DFT results

Task: estimate the GGA-PBEsol result for HfCoNiSi2 (Cmme).
Answer: atomic volume 13.1 Å^3/atom

Q: What does rVV10 give for GeBi2Se2Te2 (R-3m)?
A: The formation energy is -0.07 eV/atom.

Task: estimate the RPBE+D3 result for In2Ga2SSe3 (P3m1).
Answer: theoretical E_g (direct) 0.706 eV

Task: estimate the PBE+U result for CoV3O7 (R-3).
Answer: atomic volume 11.9 Å^3/atom